| Compound | Symmetry | Functional | Theoretical density [g cm⁻³] | Average distance from each atom to its closest neighbor [Å] |
|---|---|---|---|---|
| VZnHgGa | Amm2 | r2SCAN | 10.23 | 2.705 |